At the r²SCAN level, the (1 0 1) surface plane of CuAl2Se4 (space group I-42m) (9.5 Å film) shows a WF of 5.99 eV.
According to rVV10, a nanosheet of SnGeS3 (space group P21/c) (2 layers) has a conduction-band effective mass of 0.77 m₀.